r²SCAN predicts that an In atom (bonded to 6 O; 3.77 Å from the defect) at an O vacancy (charge +2; the missing O was bonded to 2 Ga and 1 Zn; nearest metals Ga at 1.6 Å, Zn at 1.9 Å, Zn at 2.5 Å, Ga at 2.8 Å and Zn at 3.1 Å) in amorphous InGaZnO4 (a-InGaZnO4) (remark: such values missed their lab check, which had only other elements; a learned potential made the glass; includes a lasting rearrangement of the glass) has a quadrupole coupling C_Q of ¹¹⁵In of -222 MHz and a field-gradient asymmetry η of 0.56.